First-principles data

crystal & symmetry & system & method & result \\
\hline
GaAlNP & P3m1 & (11-20) surface, 5.2 Å film & SevenNet-l3i5 (machine-learned potential) & surface energy σ 0.53 J/m² \\
Al$_{3}$As$_{3}$N$_{8}$ & Pm & neutral As$_{i}$ defect, 28-atom cell, chemical potentials of the pure elements & PBE & E$_{form}$ 0.68 eV \\
Sn$_{2}$Si & Imma & Al$_{Sn}$ defect (next to 4 Sn), 1 in every 20 substituted & PET-MAD-S 1.6 (machine-learned potential) & ΔE$_{sub}$ 0.12 eV \\
GeBiSbTe4 & - & neutral Te-site vacancy (next to 3 Bi) in a sheet, 28-atom cell & PBE & vertical height h between the lowest and highest atoms 10.89 angstrom; average outward relaxation of the first-neighbor shell around the defect -0.094 angstrom; largest host-atom relaxation distance 0.155 angstrom \\